We ran DD-RSH-CAM on a platinum interstitial in rhombohedral Sb₂Te₃ [R-3m, #166] and found that its minimum Pt–Te interatomic distance in charge state 0 is 2.55 Å.